Simulation summary

HSE06 on r²SCAN+rVV10 geometries run on 180° (10-10) domain wall in the R3c phase of LiTaO3, the X wall, at +2% biaxial strain across the polar axis (remark: not checked against measurements; the cell's two walls differ) finished: wall energy = 73.9 mJ/m², barrier for the whole wall to move one step = 6.3 mJ/m²
CCSD(T)//ωB97X-D3(BJ) run on reaction RuF5(g) + e⁻ → RuF4⁻(g) + F(g) (remark: not checked against measurements; some of this molecule's thresholds have a large triples correction) finished: thermochemical threshold energy at 0 K = -2.03 eV
r²SCAN-D4//PBE0-D3(BJ) run on the gas-phase reaction NiCl2(OMe2) → NiCl2 + Me2O (remark: this method missed its lab check) finished: bond dissociation enthalpy at 298 K = 79.2 kJ/mol
ωB97M-V//ωB97X-D3(BJ) run on gaseous SiFClBr2, name: dibromochlorofluorosilane (remark: not checked against measurements) finished: adiabatic electron affinity = 0.98 eV, anion vertical detachment energy = 2.84 eV
rev-vdW-DF2//r²SCAN+rVV10 run on 2×1-reconstructed Ge(001), otherwise H-terminated, reaction GeH3* + H* → GeH2* + H2(g) (elimination from an adsorbed fragment; the group's H leaves with the other site's H) at the two atoms of one dimer (Ge-GeH3 and Ge-H), 2.56 nm² cell (remark: not checked against measurements) finished: reaction energy (to the separated products, at the best site found) = 0.95 eV
BEEF-vdW on rescaled rev-vdW-DF2 geometries run on zinc substituted for one ruthenium atom 4.2 Å beneath the CsCl-type RuSi(110) surface terminated by both ruthenium and silicon (remark: the same calculation in rev-vdW-DF2 missed its lab check on pure metals) finished: substitution energy (Zn taken from solid Zn, Ru returned to solid Ru) = 2.88 eV
DFT-LDA run on w-GaN:Dy with Dy at 16.7% of cation sites, stress-free, one quasi-random Ga40Dy8N48 cell (remark: the same calculation in HSE06 missed its lab check; 4f levels left out) finished: computed band gap (counting any defect levels) = 2.0 eV
r²SCAN+rVV10//rev-vdW-DF2 run on reaction Ni(iPr-amd)* → Ni* + iPr-amd* on Al/Ni-terminated NiAl(110), iPr-amd: N,N'-diisopropylacetamidinate (remark: this method puts whole depositions too far uphill) finished: reaction energy (each species adsorbed separately) = 0.37 eV
DFT (PBEsol) run on amorphous SiO2 with a surface OH density of 4.1 nm⁻², band of the antisymmetric Si-O stretch of O bonded to two Si (the higher in wavenumber of 2 such; one mode per cell) at the reacting site after the step O-H* + O-SiMe2(NMe2)* → (O)2SiMe2* + HNMe2 (earlier: SiMe2(NMe2)2 binds at O-H and loses NMe2 as HNMe2), 1.5 nm² cell (remark: such values missed their lab check in r2SCAN+rVV10; one small patch, and a learned potential made the glass; the product may have lower forms) finished: harmonic wavenumber = 1020 cm-1
rev-vdW-DF2 run on reaction of adsorbed AlH(CH3)2F with adsorbed TiF3 to give adsorbed Ti(CH3)F3 and adsorbed AlH(CH3)F on Al-terminated γ-TiAl(110) (remark: this method puts whole depositions too far uphill) finished: reaction energy (each species adsorbed separately) = -0.70 eV
r2SCAN meta-GGA run on O vacancy in amorphous In–Zn–O with a cation ratio In:Zn of 1:3, 153-atom sample no. 3, Fermi level at the conduction band minimum, against ½O2 (remark: a learned potential made the glass; not checked against measurements) finished: formation energy at the most stable site (charge +2) = 1.54 eV, formation energy at the most stable site (charge 0) = 2.95 eV
r2SCAN meta-GGA run on Si adatom on the Si termination of C49-TiSi2(010), ideal cut, lowest-energy termination (remark: this method missed its lab check on pure metals' adatoms; this ideal face wouldn't be stable in equilibrium) finished: migration barrier (along [100]) = 0.69 eV, migration barrier counted from the lowest metastable state on its path (along [100]) = 0.20 eV, migration barrier (across [100]) = 0.77 eV, migration barrier counted from the lowest metastable state on its path (across [100]) = 0.20 eV